First-principles data

orthorhombic Ba1 Ge1 Hg1 Te4 (No. 40) was studied in the study of doping limits (r2SCAN+rVV10, against HSE06's band edges), where its EC − EF at the n-type doping limit equals -0.27 eV, its p-type dopability limit above the valence band edge equals 0.29 eV and its min(n-type doping limit below CBM, p-type doping limit above VBM) equals -0.27 eV.
La2CdO4 (Fd-3m) was studied in the study of doping limits (r2SCAN, against HSE06's band edges), where its EC − EF at the n-type doping limit equals 0.83 eV.
Within the study of doping limits (r2SCAN, against HSE06's band edges), stannite Cu₂ZnSiTe₄ (No. 121) is found to have an EC − EF at the n-type doping limit of 0.67 eV, a p-type dopability limit above the valence band edge of -0.11 eV and a min(n-type doping limit below CBM, p-type doping limit above VBM) of -0.11 eV.
Within the study of doping limits (r2SCAN, against HSE06's band edges), CdZn7O8 (Cm) is found to have an EC − EF at the n-type doping limit of -1.58 eV and a p-type dopability limit above the valence band edge of 0.15 eV.
tetragonal Bi2 Cl1 Er1 O4 (No. 123) was studied in the study of doping limits (r2SCAN, against HSE06's band edges), where its EC − EF at the n-type doping limit equals -0.72 eV and its p-type dopability limit above the valence band edge equals 0.92 eV.
Within the study of doping limits (r2SCAN, against HSE06's band edges), orthorhombic Ge2 N2 O1 (No. 36) is found to have an EC − EF at the n-type doping limit of 0.05 eV and a p-type dopability limit above the valence band edge of 1.77 eV.
monoclinic Cd1 P1 Sb1 Sn1 (No. 9) was studied in the study of doping limits (r2SCAN+rVV10, against HSE06's band edges), where its EC − EF at the n-type doping limit equals -0.28 eV, its p-type dopability limit above the valence band edge equals -0.08 eV and its min(n-type doping limit below CBM, p-type doping limit above VBM) equals -0.28 eV.
Within the study of doping limits (r2SCAN+rVV10, against HSE06's band edges), orthorhombic S2 Se1 Sm2 (No. 71) is found to have an EC − EF at the n-type doping limit of -0.81 eV and a p-type dopability limit above the valence band edge of 0.96 eV.
tetragonal ordered Cd₀.₅Zn₀.₅GeSb₂ (No. 82) was studied in the study of doping limits (r2SCAN+rVV10, against HSE06's band edges), where its EC − EF at the n-type doping limit equals -0.05 eV, its p-type dopability limit above the valence band edge equals -0.33 eV and its min(n-type doping limit below CBM, p-type doping limit above VBM) equals -0.33 eV.
Within the study of doping limits (r2SCAN, against HSE06's band edges), ThTi2O6 (C2/m) is found to have an EC − EF at the n-type doping limit of -0.15 eV and a p-type dopability limit above the valence band edge of 1.78 eV.
Within the study of doping limits (r2SCAN, against HSE06's band edges), Cu2CdGeTe3S (Cm) is found to have an EC − EF at the n-type doping limit of 0.27 eV and a p-type dopability limit above the valence band edge of -0.10 eV.
Ag2HgGeSeS3 (Cm) was studied in the study of doping limits (r2SCAN, against HSE06's band edges), where its EC − EF at the n-type doping limit equals 0.07 eV, its p-type dopability limit above the valence band edge equals 0.29 eV and its larger of the n-type and p-type doping limits equals 0.29 eV.